crystal, system, method, remark, result
interstitial hydrogen in amorphous indium zinc oxide (In:Zn = 1:1), independent structural model 6 with 162 atoms, HISS + transition-state theory with r²SCAN prefactors, "a learned potential made the glass; the activation energy is too high, to judge by measurements; the highest saddle's energy is only estimated", log10 diffusion coefficient (cm²/s) of the defect with charge +1 at T = 100 °C -17.0; log10 diffusion coefficient (cm²/s) of the defect with charge +1 at T = 200 °C -13.7; log10 diffusion coefficient (cm²/s) of the defect with charge +1 at T = 300 °C -11.6; log10 diffusion coefficient (cm²/s) of the defect with charge +1 at T = 400 °C -10.1
"InGaZnO4 (amorphous, low density, 5.24 g/cm³)", "O atom (bonded to 1 Ga and 3 Zn; 3.45 Å from the defect) at an O vacancy (charge +2; the missing O was bonded to 1 Ga and 2 Zn; nearest metals Zn at 1.9 Å, Zn at 2.0 Å, Ga at 2.2 Å, Zn at 3.3 Å and Ga at 3.5 Å)", DFT (r2SCAN), "not checked against measurements; a learned potential made the glass; without the cell's charged background, about 0.2 eV higher per unit of positive charge; with the core hole its sign may differ", "initial-state O 1s core-level binding energy shift relative to the O average in the defect-free film 0.39 eV; O 1s binding energy shift in the initial-state approximation, relative to the same atom without the defect 0.11 eV"